1. InAl3N3As in R3m, +0.75% biaxial strain in the (0001) plane: SCAN density of states N(E) averaged over approximately EF ± 0.2 eV 0.103 states/eV per atom
2. ScZrSnN in #187, using the ScTiSnN cell parameters: GGA-PBEsol density of states N(E) averaged over approximately EF ± 0.2 eV 0.307 states/eV per atom
3. TaCoCuAl in #216: B3PW91 calculated Eg^dir 1.643 eV
4. Ru₄Al₃Sn in #47: HSE (remark: without LO-TO splitting) highest-frequency Γ mode without LO–TO splitting 342 cm-1